Computed values

Co3Al2Ge2 in Immm, -0.5% biaxial strain in the (100) plane
functional: PBEsol
lowest q = 0 optical phonon frequency ν_opt (minus sign if imaginary): 114.5 cm-1